Simulation summary

- (001)Si/SiO2 structure (model no. 2), Si atom (bonded to 2 O at 1.61 to 1.63 Å and 2 Si at 2.32 to 2.35 Å; 2.3 Å from the defect's centre; 1.3 Å into the Si from the interface) at a regular Si-Si bond with added H (charge 0; spin moment 1 μB; 1.8 Å into the Si from the interface) in a stack: PBEsol ΔSCF on HSE06 geometries (remark: atoms' shifts narrowly missed their lab check; one small model of the interface; atoms move off their sites; the passivant doesn't stay bonded at the defect; the named bond stays whole, and another breaks; the frozen core made Si's shifts 12% too large in test molecules) initial-state part of the Si 2p shift (relative to the same atom without the defect) -0.17 eV, final-state (screening) part of the Si 2p shift (relative to the same atom without the defect) 0.00 eV
- SiO2 with an underlying Si3N4 layer, Si atom (bonded to 3 N at 1.80 to 2.12 Å; 3.4 Å from the defect's centre; 6.3 Å into the amorphous Si3N4 from the interface) at an N vacancy (charge -2; spin moment 1 μB; 4.6 Å into the amorphous Si3N4 from the interface) in a stack: PBEsol ΔSCF on HSE06 geometries (remark: atoms' shifts narrowly missed their lab check; one small model of the interface; atoms move off their sites; the frozen core made Si's shifts 12% too large in test molecules) initial-state part of the Si 2p shift (relative to the mean line inside the amorphous Si3N4 without the defect) -2.13 eV, final-state (screening) part of the Si 2p shift (relative to the mean line inside the amorphous Si3N4 without the defect) -0.21 eV
- SiO2 on the polar faces of 4H-SiC, Si atom (bonded to 4 C at 1.78 to 1.89 Å; 2.6 Å from the defect's centre; 3.6 Å into the 4H-SiC from the interface at the C face (000-1) of 4H-SiC) at interstitial C (charge 0; spin moment 2 μB; 6.1 Å into the 4H-SiC from the interface at the C face (000-1) of 4H-SiC) in a stack: PBEsol ΔSCF on HSE06 geometries (remark: atoms' shifts narrowly missed their lab check; one small model of the interface; the frozen core made Si's shifts 12% too large in test molecules) initial-state part of the Si 2p shift (relative to the mean line inside the 4H-SiC without the defect) -0.33 eV, final-state (screening) part of the Si 2p shift (relative to the mean line inside the 4H-SiC without the defect) -0.02 eV